DFT results

| crystal | space group | functional | formation enthalpy [eV atom⁻¹] |
|---|---|---|---|
| Sr2MnReN4 | Pmmn, orthorhombic | DFT (r2SCAN) | -0.80 |
| Hf3CoCu2Al3 | P-62m | DFT (r2SCAN) | -0.48 |